Calculated properties

## aqueous cleavage of the Si-O bond of Si(CH=CH2)(OH)2-OSiH3 (a cluster model of a low-k film or a silane's monolayer) by water, model with 3 extra explicit waters, reacting associatively in pure water
ωB97M-V/SMD//B3LYP-D4 results
remark: this method missed its lab check
electronic energy of the reactant complex relative to the separated reactants: -39.8 kJ/mol
electronic energy of the first transition state relative to the separated reactants (Si-O forms and 2 H transfers): 44.6 kJ/mol
electronic energy of the intermediate relative to the separated reactants (adduct): 31.2 kJ/mol
electronic energy of the second transition state relative to the separated reactants (Si-O breaks and H transfer): 35.8 kJ/mol
electronic energy of the product complex relative to the separated reactants: -27.1 kJ/mol

## aqueous Si-Cl scission on post-halogen-etch Si (SiH(SiH$_3$)$_2$-Cl cluster) with F⁻ as the attacking species, 3 additional explicit water molecules, 1 M etchant, associative mechanism
ωB97M-V/SMD//B3LYP-D4 results
remark: this method missed its lab check
electronic energy of the reactant complex relative to the separated reactants: -30.8 kJ/mol
electronic energy of the intermediate relative to the separated reactants (adduct): -98.3 kJ/mol
electronic energy of the product complex relative to the separated reactants: -106.3 kJ/mol

## silicon nitride wet-etch step in which water, aided by H$_3$PO$_4$, cleaves the Si-N bond of the model cluster Si(NH$_2$)$_3$-NHSi(NH$_2$)$_3$ in aqueous solution, 3 additional explicit water molecules, 1 M etchant, associative mechanism
ωB97M-V/SMD//B3LYP-D4 results
remark: this method missed its lab check
electronic energy of the reactant complex relative to the separated reactants: -102.8 kJ/mol
electronic energy of the first transition state relative to the separated reactants (Si-O forms): -92.6 kJ/mol
electronic energy of the first intermediate relative to the separated reactants (adduct): -115.1 kJ/mol
electronic energy of the second transition state relative to the separated reactants (H transfer): -108.3 kJ/mol
electronic energy of the second intermediate relative to the separated reactants (adduct): -126.6 kJ/mol
electronic energy of the third transition state relative to the separated reactants (H transfer): -100.5 kJ/mol

## Ga–Sb bond cleavage in Ga(OH)$_2$(H$_2$O)-SbH$_2$ (a cluster model of GaSb) by H$_3$PO$_4$ in aqueous solution, 3 added explicit waters, c(etchant) = 1 mol/L, via initial addition of the new group to the metal
ωB97M-V/SMD//B3LYP-D4 results
remark: this method missed its lab check; includes the metal's uptake of water; the metal may hold too few waters
electronic energy of the reactant complex relative to the separated reactants: -98.8 kJ/mol
electronic energy of the first transition state relative to the separated reactants (Ga-O forms): -69.5 kJ/mol
electronic energy of the first intermediate relative to the separated reactants (with the bond whole and a new group other than water on the metal): -105.4 kJ/mol
electronic energy of the second transition state relative to the separated reactants (2 H transfers): -1.7 kJ/mol
electronic energy of the second intermediate relative to the separated reactants (with the bond whole and a new group other than water on the metal): -42.0 kJ/mol
electronic energy of the third transition state relative to the separated reactants (Ga-Sb breaks): -35.6 kJ/mol

## hydrolysis of the Ge-H bond of GeH(SiH$_3$)(OH)-H (SiGe cluster model) in water, in neat water with 3 additional explicit waters, direct route without adduct formation
ωB97M-V/SMD//B3LYP-D4 results
remark: this method missed its lab check
electronic energy of the reactant complex relative to the separated reactants: -28.3 kJ/mol
electronic energy of the transition state relative to the separated reactants (Ge-O forms, Ge-H breaks and 3 H transfers): 127.4 kJ/mol
electronic energy of the product complex relative to the separated reactants: -22.1 kJ/mol

## Si-N cleavage reaction in the SiN_x wet etch by aqueous HF (model cluster Si(NH$_2$)$_3$-NHSiF$_3$), 3 additional explicit water molecules, 1 M etchant, associative mechanism
ωB97M-V/SMD//B3LYP-D4 results
remark: this method missed its lab check
electronic energy of the reactant complex relative to the separated reactants: -54.8 kJ/mol
electronic energy of the first transition state relative to the separated reactants (Si-F forms): -40.7 kJ/mol
electronic energy of the first intermediate relative to the separated reactants (adduct): -123.5 kJ/mol
electronic energy of the second transition state relative to the separated reactants (2 H transfers): -78.9 kJ/mol
electronic energy of the second intermediate relative to the separated reactants (adduct): -86.7 kJ/mol
electronic energy of the third transition state relative to the separated reactants (Si-O forms and H transfer): -43.7 kJ/mol

## Si(OH)$_3$–N(CH$_3$)$_2$ + H2O (aqueous Si–N cleavage, SiCN cluster model), model with 3 extra explicit waters, reacting associatively in pure water
ωB97M-V/SMD//B3LYP-D4 results
remark: this method missed its lab check
electronic energy of the reactant complex relative to the separated reactants: -59.3 kJ/mol
electronic energy of the first transition state relative to the separated reactants (Si-O forms and 2 H transfers): -11.4 kJ/mol
electronic energy of the intermediate relative to the separated reactants (adduct): -83.2 kJ/mol
electronic energy of the second transition state relative to the separated reactants (Si-N breaks and H transfer): -61.3 kJ/mol
electronic energy of the product complex relative to the separated reactants: -110.9 kJ/mol

## the aqueous oxidation of the Ge-Si bond of Ge(SiH3)(OH)2-SiH3 (a cluster model of SiGe) by H2O2, 2 further explicit waters, etchant at 1 mol/L, multistep oxidation
ωB97M-V/SMD//B3LYP-D4 results
remark: this method missed its lab check
electronic energy of the reactant complex relative to the separated reactants: -42.5 kJ/mol
electronic energy of the first transition state relative to the separated reactants (Si-O forms and 2 H transfers): 27.4 kJ/mol
electronic energy of the first intermediate relative to the separated reactants (with the bond whole): 26.5 kJ/mol
electronic energy of the second transition state relative to the separated reactants (H transfer): 27.1 kJ/mol
electronic energy of the second intermediate relative to the separated reactants (with the bond whole): 18.7 kJ/mol
electronic energy of the third transition state relative to the separated reactants (Ge-O forms, Ge-Si breaks, O-O breaks and 3 H transfers): 34.4 kJ/mol

## Hf–O bond cleavage in Hf(OH)$_3$-OHf(OH)$_3$ (a cluster model of HfO$_2$) by F⁻ in aqueous solution, no further explicit waters, etchant at 1 mol/L, a path on which the metal first binds the new group
ωB97M-V/SMD//B3LYP-D4 results
remark: this method missed its lab check; includes the metal's uptake of water; the metal may hold too few waters; with so few waters the separated reactants lie too high, so the etchant seems too reactive; forms with a further bridge, which can be much lower, were left out
electronic energy of the reactant complex relative to the separated reactants: -71.1 kJ/mol
electronic energy of the first transition state relative to the separated reactants (Hf-F forms): -65.8 kJ/mol
electronic energy of the first intermediate relative to the separated reactants (with the bond whole and a new group other than water on the metal): -145.7 kJ/mol
electronic energy of the second transition state relative to the separated reactants (H transfer): -27.2 kJ/mol
electronic energy of the second intermediate relative to the separated reactants (with the bond whole and a new group other than water on the metal): -92.4 kJ/mol
electronic energy of the third transition state relative to the separated reactants (Hf-O breaks): -41.1 kJ/mol

## aqueous cleavage of the As-O bond of As(OH)2-OAs(OH)2 (a cluster model of the native oxide of a III-V compound of As) by acid hydrolysis with H3O⁺, 3 additional explicit water molecules, 1 M etchant, associative mechanism
ωB97M-V/SMD//B3LYP-D4 results
remark: this method missed its lab check; probably too high, as the hydronium must stay beside the bond
electronic energy of the reactant complex relative to the separated reactants: -49.7 kJ/mol
electronic energy of the first transition state relative to the separated reactants (As-O forms): -3.1 kJ/mol
electronic energy of the intermediate relative to the separated reactants (adduct): -9.1 kJ/mol
electronic energy of the second transition state relative to the separated reactants (As-O breaks and H transfer): -6.1 kJ/mol
electronic energy of the product complex relative to the separated reactants: -46.6 kJ/mol

## the aqueous cleavage of the Ga-As bond of Ga(OH)2(H2O)-AsH2 (a cluster model of GaAs) by acid hydrolysis with H3O⁺, 6 further explicit waters, etchant at 1 mol/L, hydrolysis
ωB97M-V/SMD//B3LYP-D4 results
remark: this method missed its lab check; includes the metal's uptake of water; the metal may hold too few waters
electronic energy of the reactant complex relative to the separated reactants: -103.6 kJ/mol
electronic energy of the first transition state relative to the separated reactants (3 H transfers): -16.9 kJ/mol
electronic energy of the intermediate relative to the separated reactants (with the bond whole and no new group other than water on the metal): -75.9 kJ/mol
electronic energy of the second transition state relative to the separated reactants (Ga-As breaks): -74.8 kJ/mol
electronic energy of the product complex relative to the separated reactants: -75.9 kJ/mol

## the aqueous cleavage of the Si-O bond of Si(OH)3-OSiH3 (a cluster model of SiO2) by HF with H3O⁺, 3 further explicit waters, etchant at 1 mol/L, its parts already together, associative path
ωB97M-V/SMD//B3LYP-D4 results
remark: this method missed its lab check
electronic energy of the reactant complex relative to the separated reactants: -43.2 kJ/mol
electronic energy of the first transition state relative to the separated reactants (Si-F forms and H transfer): -17.4 kJ/mol
electronic energy of the first intermediate relative to the separated reactants (adduct): -37.6 kJ/mol
electronic energy of the second transition state relative to the separated reactants (H transfer): -29.3 kJ/mol
electronic energy of the second intermediate relative to the separated reactants (adduct): -41.2 kJ/mol
electronic energy of the third transition state relative to the separated reactants (Si-O breaks): -36.6 kJ/mol

## the aqueous oxidation of the Si-H bond of Si(GeH3)3-H (a cluster model of SiGe) by H2O2, 3 further explicit waters, etchant at 1 mol/L, multistep oxidation
ωB97M-V/SMD//B3LYP-D4 results
remark: this method missed its lab check
electronic energy of the reactant complex relative to the separated reactants: -24.7 kJ/mol
electronic energy of the first transition state relative to the separated reactants (Si-O forms and 2 H transfers): 57.3 kJ/mol
electronic energy of the intermediate relative to the separated reactants (adduct): 55.7 kJ/mol
electronic energy of the second transition state relative to the separated reactants (H-O forms, Si-H breaks and O-O breaks): 99.5 kJ/mol
electronic energy of the product complex relative to the separated reactants: -442.7 kJ/mol

## Si–C bond cleavage in the SiC or SiCO cluster model Si(OH)F$_2$-CH$_2$SiH$_3$ by F⁻ in aqueous solution, 3 additional explicit water molecules, 1 M etchant, associative mechanism
ωB97M-V/SMD//B3LYP-D4 results
remark: this method missed its lab check
electronic energy of the reactant complex relative to the separated reactants: -53.1 kJ/mol
electronic energy of the first transition state relative to the separated reactants (Si-F forms): -42.4 kJ/mol
electronic energy of the intermediate relative to the separated reactants (adduct): -72.6 kJ/mol
electronic energy of the second transition state relative to the separated reactants (Si-O forms, Si-C breaks and H transfer): 69.3 kJ/mol
electronic energy of the product complex relative to the separated reactants: -159.4 kJ/mol

## Si(OH)$_2$-Si bond hydrolysis on model Si(100) (edge of a Si10 cage, H caps, water as reactant and solvent), in neat water with 3 additional explicit waters, direct route without adduct formation
ωB97M-V/SMD//B3LYP-D4 results
remark: this method missed its lab check
electronic energy of the reactant complex relative to the separated reactants: -43.4 kJ/mol
electronic energy of the first transition state relative to the separated reactants (Si-O forms, Si-Si breaks and H transfer): 25.3 kJ/mol
electronic energy of the intermediate relative to the separated reactants (with the bond broken and a new group on the center): 3.8 kJ/mol
electronic energy of the second transition state relative to the separated reactants (2 H transfers): 24.5 kJ/mol
electronic energy of the product complex relative to the separated reactants: -122.5 kJ/mol

## the aqueous cleavage of the Si-Ge bond of Si(GeH3)(OH)2-GeH3 (a cluster model of SiGe) by acid hydrolysis with H3O⁺, 3 further explicit waters, etchant at 1 mol/L, direct path with no adduct
ωB97M-V/SMD//B3LYP-D4 results
remark: this method missed its lab check; probably too high, as the hydronium must stay beside the bond
electronic energy of the reactant complex relative to the separated reactants: -41.3 kJ/mol
electronic energy of the first transition state relative to the separated reactants (Si-O forms, Si-Ge breaks and H transfer): 50.7 kJ/mol
electronic energy of the intermediate relative to the separated reactants (with the bond broken and a new group on the center): 43.3 kJ/mol
electronic energy of the second transition state relative to the separated reactants (2 H transfers): 51.2 kJ/mol
electronic energy of the product complex relative to the separated reactants: -119.2 kJ/mol

## silicon nitride wet-etch step in which water, aided by HF, cleaves the Si-N bond of the model cluster Si(NH$_2$)$_3$-NHSiH$_3$ in aqueous solution, 3 additional explicit water molecules, 1 M etchant, associative mechanism
ωB97M-V/SMD//B3LYP-D4 results
remark: this method missed its lab check
electronic energy of the reactant complex relative to the separated reactants: -68.6 kJ/mol
electronic energy of the first transition state relative to the separated reactants (Si-O forms): -52.6 kJ/mol
electronic energy of the first intermediate relative to the separated reactants (adduct): -58.3 kJ/mol
electronic energy of the second transition state relative to the separated reactants (2 H transfers): -54.3 kJ/mol
electronic energy of the second intermediate relative to the separated reactants (adduct): -75.5 kJ/mol
electronic energy of the third transition state relative to the separated reactants (H transfer): -53.9 kJ/mol

## Si-C cleavage by OH⁻(aq) in SiF$_3$-CH$_2$SiH$_3$ (cluster model for SiC or SiCO), 3 additional explicit water molecules, 1 M etchant, associative mechanism
ωB97M-V/SMD//B3LYP-D4 results
remark: this method missed its lab check
electronic energy of the reactant complex relative to the separated reactants: -21.6 kJ/mol
electronic energy of the intermediate relative to the separated reactants (adduct): -132.1 kJ/mol
electronic energy of the second transition state relative to the separated reactants (Si-O forms, Si-C breaks and H transfer): 10.2 kJ/mol
electronic energy of the product complex relative to the separated reactants: -221.2 kJ/mol

## solution-phase Si-Si bond oxidation of SiH$_2$(OH)-Si(OH)$_3$ (Si cluster model, oxidizer: H$_2$O$_2$, solvent: water), 3 additional explicit water molecules, 1 M etchant, stepwise oxidation
ωB97M-V/SMD//B3LYP-D4 results
remark: this method missed its lab check
electronic energy of the reactant complex relative to the separated reactants: -51.3 kJ/mol
electronic energy of the first transition state relative to the separated reactants (Si-O forms and 2 H transfers): 11.3 kJ/mol
electronic energy of the intermediate relative to the separated reactants (adduct): 6.8 kJ/mol
electronic energy of the second transition state relative to the separated reactants (Si-O forms, Si-Si breaks, O-O breaks and H transfer): 21.8 kJ/mol
electronic energy of the product complex relative to the separated reactants: -647.2 kJ/mol

## aqueous cleavage of the Si-Si bond of SiH(OH)-SiH2 in the ring SiH(OH)(SiH2)3 (a cluster model of amorphous silicon) by F⁻, 3 additional explicit water molecules, 1 M etchant, associative mechanism
ωB97M-V/SMD//B3LYP-D4 results
remark: this method missed its lab check
electronic energy of the reactant complex relative to the separated reactants: -46.3 kJ/mol
electronic energy of the first transition state relative to the separated reactants (Si-F forms): -36.9 kJ/mol
electronic energy of the first intermediate relative to the separated reactants (adduct): -53.1 kJ/mol
electronic energy of the second transition state relative to the separated reactants (Si-Si breaks): -55.0 kJ/mol
electronic energy of the second intermediate relative to the separated reactants (with the bond broken and a new group on the center): -83.1 kJ/mol
electronic energy of the third transition state relative to the separated reactants (H transfer): -48.6 kJ/mol

## aqueous Si–O hydrolysis (cluster: Si(OH)$_3$-OSi(OH)$_3$, model for: SiO$_2$, reagent: H2O, assisting species: H$_2$SO$_4$), associative reaction path, 1 M etchant as a preformed complex, 3 added explicit waters
ωB97M-V/SMD//B3LYP-D4 results
remark: this method missed its lab check
electronic energy of the reactant complex relative to the separated reactants: -70.6 kJ/mol
electronic energy of the first transition state relative to the separated reactants (Si-O forms): -20.2 kJ/mol
electronic energy of the first intermediate relative to the separated reactants (adduct): -22.9 kJ/mol
electronic energy of the second transition state relative to the separated reactants (H transfer): 7.7 kJ/mol
electronic energy of the second intermediate relative to the separated reactants (adduct): -1.0 kJ/mol
electronic energy of the third transition state relative to the separated reactants (Si-O breaks and H transfer): 5.8 kJ/mol

## P-O cleavage in PO(OH)$_2$-OSi(OH)$_3$ (cluster model of PSG, water as reactant and solvent), model with 3 extra explicit waters, reacting associatively in pure water
ωB97M-V/SMD//B3LYP-D4 results
remark: this method missed its lab check
electronic energy of the reactant complex relative to the separated reactants: -82.0 kJ/mol
electronic energy of the first transition state relative to the separated reactants (P-O forms and H transfer): 53.5 kJ/mol
electronic energy of the first intermediate relative to the separated reactants (adduct): 43.3 kJ/mol
electronic energy of the second transition state relative to the separated reactants (H transfer): 41.6 kJ/mol
electronic energy of the second intermediate relative to the separated reactants (adduct): 12.7 kJ/mol
electronic energy of the third transition state relative to the separated reactants (P-O breaks and H transfer): 43.7 kJ/mol

## the aqueous cleavage of the Si-C bond of Si(OH)2F-CH3 (a cluster model of a low-k organosilicate) by F⁻, 3 further explicit waters, etchant at 1 mol/L, associative path
ωB97M-V/SMD//B3LYP-D4 results
remark: this method missed its lab check
electronic energy of the reactant complex relative to the separated reactants: -59.6 kJ/mol
electronic energy of the first transition state relative to the separated reactants (Si-F forms): -40.3 kJ/mol
electronic energy of the intermediate relative to the separated reactants (adduct): -56.6 kJ/mol
electronic energy of the second transition state relative to the separated reactants (Si-C breaks and 2 H transfers): 105.0 kJ/mol
electronic energy of the product complex relative to the separated reactants: -155.8 kJ/mol

## Si–Ge bond cleavage in Si(OH)$_3$-GeH$_3$ (a cluster model of SiGe) by F⁻ in aqueous solution, 3 additional explicit water molecules, 1 M etchant, associative mechanism
ωB97M-V/SMD//B3LYP-D4 results
remark: this method missed its lab check
electronic energy of the reactant complex relative to the separated reactants: -59.8 kJ/mol
electronic energy of the first transition state relative to the separated reactants (Si-F forms): -44.5 kJ/mol
electronic energy of the first intermediate relative to the separated reactants (adduct): -52.3 kJ/mol
electronic energy of the second transition state relative to the separated reactants (Si-Ge breaks): -41.3 kJ/mol
electronic energy of the second intermediate relative to the separated reactants (with the bond broken and a new group on the center): -71.2 kJ/mol
electronic energy of the third transition state relative to the separated reactants (H transfer): -48.4 kJ/mol